{"formula": "LiTiIrSn", "sg": "F4̄3m", "xc": "GGA-PBEsol", "strong optical absorption onset E_onset at 10 μm⁻¹ [eV]": 1.528, "R(589 nm) [%]": 59.09, "refractive index at 589 nm": 5.349, "extinction coefficient κ (λ = 589 nm)": 3.464, "refractive index at 193 nm": 1.781, "extinction coefficient κ (λ = 193 nm)": 2.234}
{"formula": "In3Ga3PAs5", "sg": "R3", "xc": "HSE06 hybrid DFT", "strong optical absorption onset E_onset at 10 μm⁻¹ [eV]": 2.446, "R(589 nm) [%]": 30.95, "refractive index at 589 nm": 3.490, "extinction coefficient κ (λ = 589 nm)": 0.239, "refractive index at 193 nm": 1.697, "extinction coefficient κ (λ = 193 nm)": 2.795}
{"formula": "ordered Sn₀.₂₅Ge₀.₅Si₀.₂₅C", "sg": "I4̄", "xc": "HSE12", "strong optical absorption onset E_onset at 10 μm⁻¹ [eV]": 4.594, "R(589 nm) [%]": 21.87, "refractive index at 589 nm": 2.757, "extinction coefficient κ (λ = 589 nm)": 0.000, "refractive index at 193 nm": 4.186, "extinction coefficient κ (λ = 193 nm)": 1.761}
{"formula": "SeO2", "sg": "Pmc21", "experiment": "SeO2 (P42/mbc): refractive index = 1.76 (at 589 nm)", "xc": "HSE06+D3", "strong optical absorption onset E_onset at 10 μm⁻¹ [eV]": 5.686, "R(589 nm) [%]": 9.828, "refractive index at 589 nm": 1.913, "extinction coefficient κ (λ = 589 nm)": 0.000, "refractive index at 193 nm": 2.405, "extinction coefficient κ (λ = 193 nm)": 0.895}
{"formula": "Si₄PN₃", "sg": "C2/m", "xc": "HSE06 hybrid DFT", "strong optical absorption onset E_onset at 10 μm⁻¹ [eV]": 2.588, "R(589 nm) [%]": 22.36, "refractive index at 589 nm": 2.782, "extinction coefficient κ (λ = 589 nm)": 0.174, "refractive index at 193 nm": 2.438, "extinction coefficient κ (λ = 193 nm)": 1.102}
{"formula": "Sr2Te5Se", "sg": "Cmm2", "xc": "r²SCAN+rVV10", "strong optical absorption onset E_onset at 10 μm⁻¹ [eV]": 1.643, "R(589 nm) [%]": 44.31, "refractive index at 589 nm": 4.436, "extinction coefficient κ (λ = 589 nm)": 1.520, "refractive index at 193 nm": 1.491, "extinction coefficient κ (λ = 193 nm)": 1.854}
{"formula": "Sn₁₁Si", "sg": "C2", "xc": "HSE06 hybrid DFT", "strong optical absorption onset E_onset at 10 μm⁻¹ [eV]": 1.065, "R(589 nm) [%]": 61.65, "refractive index at 589 nm": 5.555, "extinction coefficient κ (λ = 589 nm)": 3.868, "refractive index at 193 nm": 0.699, "extinction coefficient κ (λ = 193 nm)": 2.313}
{"formula": "Sn₂PbGe₂STe₄", "sg": "P1", "xc": "PBEsol0", "strong optical absorption onset E_onset at 10 μm⁻¹ [eV]": 1.830, "R(589 nm) [%]": 54.94, "refractive index at 589 nm": 6.320, "extinction coefficient κ (λ = 589 nm)": 1.588, "refractive index at 193 nm": 1.150, "extinction coefficient κ (λ = 193 nm)": 1.950}
{"formula": "MgAs3P", "sg": "Pc", "xc": "r²SCAN+rVV10", "strong optical absorption onset E_onset at 10 μm⁻¹ [eV]": 1.969, "R(589 nm) [%]": 36.07, "refractive index at 589 nm": 3.927, "extinction coefficient κ (λ = 589 nm)": 0.544, "refractive index at 193 nm": 1.690, "extinction coefficient κ (λ = 193 nm)": 2.579}
{"formula": "ordered Zr₀.₅Ti₀.₅SiO₄", "sg": "I4̄m2", "xc": "r2SCAN meta-GGA", "strong optical absorption onset E_onset at 10 μm⁻¹ [eV]": 3.394, "R(589 nm) [%]": 14.55, "refractive index at 589 nm": 2.234, "extinction coefficient κ (λ = 589 nm)": 0.000, "refractive index at 193 nm": 2.078, "extinction coefficient κ (λ = 193 nm)": 0.818}
{"formula": "Be₂Si₂NAs₃", "sg": "C2", "xc": "GW (G0W0@r²SCAN)", "strong optical absorption onset E_onset at 10 μm⁻¹ [eV]": 2.912, "R(589 nm) [%]": 29.36, "refractive index at 589 nm": 3.365, "extinction coefficient κ (λ = 589 nm)": 0.036, "refractive index at 193 nm": 2.432, "extinction coefficient κ (λ = 193 nm)": 2.766}
{"formula": "CdAl₄As₄S", "sg": "Cm", "xc": "r2SCAN meta-GGA", "strong optical absorption onset E_onset at 10 μm⁻¹ [eV]": 3.233, "R(589 nm) [%]": 26.44, "refractive index at 589 nm": 3.117, "extinction coefficient κ (λ = 589 nm)": 0.011, "refractive index at 193 nm": 1.590, "extinction coefficient κ (λ = 193 nm)": 2.493}